Computed values

DD-RSH-CAM gives interstitial Pt in InAlP2 (P-4m2) a distance between Pt and its nearest neighbor P in the +2 charge state of 2.16 Å, a distance between Pt and its nearest neighbor P in the +1 charge state of 2.24 Å and a distance between Pt and its nearest neighbor P in the 0 charge state of 2.35 Å.